Calculated properties

GaGe<sub>3</sub>Mn<sub>4</sub> in R3, no. 146
functional: SevenNet-l3i5 (machine-learned potential)
E<sub>f</sub>: -0.15 eV atom⁻¹

C<sub>18</sub>H<sub>10</sub>O<sub>4</sub> in P-1, no. 2
functional: SCC-DFTB+LJ (tight binding)
remark: doubtful
electron band mass: 4.12 m_e